Calculated properties

Sc5HfZn6, film with its surfaces parallel to the (010) planes, slab thickness ca. 14 Å, Miller indices {110} referred to the underlying cubic lattice
functional: HSE06
vacuum work function: 3.87 eV